First-principles data

2H-tungsten diselenide (space group P6_3/mmc, no. 194), niobium at the tungsten position, 2H polytype, at the measured lattice, charge -1, atom: Se with 2 W at 2.53 Å and 1 Nb at 2.56 Å, 2.6 Å from the defect by r²SCAN ΔSCF (remark: such values missed their lab check, which had only other elements) → E_B(Se 3d) − E_B(Se 3d, perfect crystal) -0.65 eV, initial-state contribution to the Se 3d core-level shift relative to the perfect crystal -0.64 eV, screening contribution to the Se 3d binding-energy shift with respect to the pristine crystal -0.01 eV